cyclo[CCH(O)CHCHCH]* → cyclo[CCHCHCHCH]* + O* on Cu(111) was studied in rev-vdW-DF2, where its O–C distance in the transition state, breaking bond equals 2.00 Å, its TS imaginary mode frequency with a frozen slab (absolute value) equals 338 cm-1, its q_Bader(ads) at the TS equals -1.17 e and its ZPE correction to the forward barrier equals -0.06 eV.
Within PBEsol on HSE06 geometries, a defect pair of a substitutional hafnium impurity at the yttrium site and a substitutional nitrogen impurity at the oxygen site in C-type Y2O3 (charge +1, spin 1/2, on the Y site with 6 O at a mean 2.28 Å, about C1 symmetry, nucleus: Hf with 5 O at 2.10 to 2.18 Å and 1 N at 2.14 Å, part of the defect, 2.14 Å from the atom with the most spin) (remark: the isotropic part lacks core polarization) is found to have an isotropic hyperfine coupling constant of ¹⁷⁷Hf of -27.1 MHz and an axial part (A∥ − A_iso)/2 of the ¹⁷⁷Hf hyperfine tensor of -0.40 MHz.
Within ωB97M-V/C-PCM//B3LYP-D4, the oxidation of the Ge–Si bond in the SiGe cluster model GeF3-SiH3 by HO2⁻ in water (with 3 more explicit water molecules and 1 mol dm⁻³ etchant, oxidation in more than one step, not the most favourable route found) (remark: this method missed its lab check; rough, as a constrained structure stands in for a saddle; ωB97M-V's barriers for Ge and SiGe are far above those from measured etch rates) is found to have a maximum Gibbs energy rise from the reactants or any minimum to a later transition state at 25 °C of 158.6 kJ mol⁻¹.
Random substitution of rhodium by palladium in Rh (Fm-3m) (N_defects/N_sites = 25.0/100) was studied in r2SCAN on PBEsol geometries, where its Fermi-level DOS per atom equals 1.4 states/(eV atom).
Within ωB97X-D3(BJ), the oxidative addition MoBr4(g) + HI(g) → MoHBr4I(g) (remark: a species has a lower, rearranged form) is found to have a d(I–H) of the broken bond in the product of 2.47 Å, a Mayer bond order of the broken I-H bond in the product of 0.00, a r_Mo–I (new bond, product geometry) of 2.53 Å, a Mayer bond order of the new Mo-I bond in the product of 1.42, a r_Mo–H (new bond, product geometry) of 1.61 Å and a Mayer bond order of the new Mo-H bond in the product of 0.80.
an additional H atom in a-Ru70Ta30 (in one cell, at the most stable site, with nearby atoms Ru 1.84, Ru 1.85, Ru 2.02, Ta 2.31, Ta 2.48 Å away, without zero-point energy) was studied in PBEsol on rescaled r2SCAN geometries (remark: the same calculation in r2SCAN missed its lab check on diffusion barriers; a learned potential made the glass), where its ΔE_sol per atom from H2(g) at the lowest-energy site equals -0.42 eV.
Within RPBE, Si dangling bond back-bonded to two Si and one O near the HfO2/Si(001) interface (0.6 Å into the Si from interface 2, the lower (001) face of Si against HfO2, total charge 0, reaction: Si• + H2O → Si-OH + H) (remark: one path at one site in one model; the released atom ends up bonded, not free; the start was held apart, and is no minimum; the path dips below its start; not checked against measurements) is found to have a relative energy of the initial state (zero: separated neutral dangling bond and H2O gas molecule) of 0.45 eV.
LiF (Fm-3m) (sheared along [11-2] on (111), cell otherwise free to relax) was studied in r2SCAN, where its minimum eigenvalue of the acoustic tensor at 14% shear strain equals 23.6 GPa and its minimum eigenvalue of the acoustic tensor at 17.5% shear strain equals 18.7 GPa.